Computed values

monoclinic ordered Sc0.5In0.25Al0.25N [P2/m, no. 10], [100]–[010] shear strain: +1.8%
functional: DFT (PBEsol)
E_strain: 1.459 meV/atom
shear stress σs: 2.384 GPa

trigonal BiInZnNi [P3m1, no. 156], under biaxial strain of +1% in the (0001) plane
functional: PET-MAD-S 1.6 (machine-learned potential)
E_strain: 1.606 meV/atom
average in-plane stress (tensile positive): 1.241 GPa

Ge5SiN8 [F-43m], +1.5% uniaxial strain along [111]
functional: DFT (PBEsol)
E_strain: 3.526 meV/atom
σ (uniaxial, tension positive): 7.866 GPa

trigonal GeSi3C3Sn [P3m1, no. 156], under biaxial strain of +3% in the (0001) plane
functional: PET-OMAD-S (machine-learned potential)
E_strain: 19.76 meV/atom
average in-plane stress (tensile positive): 7.436 GPa

monoclinic ordered NiGe0.25Si0.75 [Pm, no. 6], +3% equibiaxial strain in (001), other strain components zero
functional: PET-OMat-S (machine-learned potential)
E_strain: 23.38 meV/atom
average in-plane stress (tensile positive): 9.269 GPa

SiGe [P-6m2], +2% uniaxial strain along [11-20], other dimensions held
functional: GFN1-xTB (tight binding)
E_strain: 3.731 meV/atom
σ (uniaxial, tension positive): 2.493 GPa

anti-Ruddlesden-Popper Ba4Sb2O [I4/mmm, no. 139], uniaxially strained by -3% along [110]
functional: MACE-MPA-0 (machine-learned potential)
E_strain: 5.950 meV/atom
σ (uniaxial, tension positive): -1.754 GPa

Zr2Se3Te [Cm], -0.5% biaxial strain in the (100) plane
functional: r2SCAN+D3(BJ)
E_strain: 0.585 meV/atom
average in-plane stress (tensile positive): -0.615 GPa